Simulation summary

[HSE06] o-hafnia (Pca2₁): calculated energy band gap = 6.1 eV [experiment: HfO2 (monoclinic, P21/c): band gap = 5.8 eV]
[the RPA on formation and cohesion (on PBEsol's orbitals)] ZrPdSn (F-43m) (remark: from hcp Zr and white Sn): energy of formation from the elements within the RPA = -0.90 eV/atom
[HSE06] AgAl5S8 (F-43m): calculated minimum direct band gap = 2.41 eV
[r²SCAN+U] Fe₃O₂(BO₃) (P2/m) (remark: the magnetic order is undecided): magnetic moment per atom = 0.0 μB per atom